crystal; symmetry; system; theory; remark; result
Ni4Cu5; I4/mmm; Fe substituting for Ni, 1 in 12; r²SCAN; -; "DOS within ~0.4 eV of EF 0.718 states/eV per atom; spin polarisation in the vicinity of the Fermi level -50.35 %; net magnetic moment of the simulation cell (spin only) 8.236 μ_B; largest single-site spin moment (m_max) 3.188 μ_B"
Y2Nb2C3; P-1, #2; neutral vacant C site (Va_C) (next to 3 Nb and 3 Y), 35-atom host supercell; r²SCAN; -; DOS within ~0.4 eV of EF 0.469 states/eV per atom
vanadium aluminum carbide MAX phase; P6_3/mmc, #194; Pb incorporated on the vanadium sublattice (Pb_V), 6.25% Pb substitution; LDA; -; DOS within ~0.4 eV of EF 0.537 states/eV per atom
Rh2CoAl3; P4/mmm, #123; -; OFR2; -; "DOS within ~0.4 eV of EF 0.275 states/eV per atom; spin polarisation in the vicinity of the Fermi level 23.72 %; largest single-site spin moment (m_max) 0.471 μ_B"
TlCoF6; R-3, #148; Ir incorporated on the Co sublattice (Ir_Co), on 1 of 4 sublattice sites; vdW-DF-C09; -; "DOS within ~0.4 eV of EF 0.531 states/eV per atom; spin polarisation in the vicinity of the Fermi level -78.91 %; net magnetic moment of the simulation cell (spin only) 11.87 μ_B; largest single-site spin moment (m_max) 2.918 μ_B"
Sr2MgRh4As3; C222, #21; Ag incorporated on the Rh sublattice (Ag_Rh) (site 2 of 3), on 1 of 12 sublattice sites; r²SCAN; -; DOS within ~0.4 eV of EF 0.550 states/eV per atom
Zr2S3; P-31c, #163; -; r²SCAN+SOC; -; DOS within ~0.4 eV of EF 0.423 states/eV per atom
HfCoNiGa; F-43m; Hg substituting for Ga, 1 in 8; TM; -; "DOS within ~0.4 eV of EF 0.501 states/eV per atom; spin polarisation in the vicinity of the Fermi level -4.68 %; net magnetic moment of the simulation cell (spin only) 13.88 μ_B; largest single-site spin moment (m_max) 1.266 μ_B"
Pd3AuBi6Sb2; R-3, #148; -; PBEsol; -; DOS within ~0.4 eV of EF 0.438 states/eV per atom
HfTiS2Se2; P2/m; In substituting for Ti, 1 in 4; rev-vdW-DF2; -; DOS within ~0.4 eV of EF 0.254 states/eV per atom
D019 WIr3; -; -; HSE06; -; DOS within ~0.4 eV of EF 0.441 states/eV per atom
NbW3CN3; P-6m2; Mo substituting for W, 1 in 9; PBEsol; -; DOS within ~0.4 eV of EF 0.347 states/eV per atom
AgCu9; Pmmm, #47; -; r²SCAN; -; DOS within ~0.4 eV of EF 0.281 states/eV per atom
LaPtAs; P6_3/mmc, #194; Pb incorporated on the As sublattice (Pb_As), on 1 of 12 sublattice sites; vdW-DF-cx; -; DOS within ~0.4 eV of EF 0.323 states/eV per atom
CaIrGaSn; Cmc21; Bi substituting for Sn, 1 in 8; PBEsol; -; DOS within ~0.4 eV of EF 0.446 states/eV per atom
ScTiIr; P31m; Hf substituting for Ti, 1 in 9; PBEsol; -; DOS within ~0.4 eV of EF 1.046 states/eV per atom
AuInBi; C2/m, #12; As incorporated on the Bi sublattice (As_Bi), on 1 of 8 sublattice sites; HSE06; -; DOS within ~0.4 eV of EF 0.324 states/eV per atom
Ca3AuAl3Ge2; P31m, #157; neutral antisite Al on the Ca sublattice (Al_Ca), 27-atom host supercell; v2-sregTM; -; DOS within ~0.4 eV of EF 0.255 states/eV per atom
LaIr4Se8; R-3m, #166; -; PBEsol; -; DOS within ~0.4 eV of EF 0.417 states/eV per atom
TaW2Mo2Si10; I4/mmm; Sb substituting for Si (next to 1 Mo, 5 Si and 4 W), 10% Sb; r²SCAN; -; DOS within ~0.4 eV of EF 0.235 states/eV per atom
Au2Zn2Al; P2/c, #13; neutral vacant Zn site (Va_Zn) (12-fold site), 30-atom host supercell; BEEF-vdW; -; DOS within ~0.4 eV of EF 0.330 states/eV per atom
NiCu5; Amm2; -; PBEsol; -; DOS within ~0.4 eV of EF 0.525 states/eV per atom
PdNi2Sn; P4/mmm, #123; Zn incorporated on the Pd sublattice (Zn_Pd), on 1 of 8 sublattice sites; optPBE-vdW; doubtful: the average over energy may be far from the value at the Fermi level itself, and can even change the other way; DOS within ~0.4 eV of EF 0.482 states/eV per atom
Hf6PtIn2; P-62m, #189; neutral vacant Hf site (Va_Hf) (14-fold site), 27-atom host supercell; HISS; -; DOS within ~0.4 eV of EF 0.588 states/eV per atom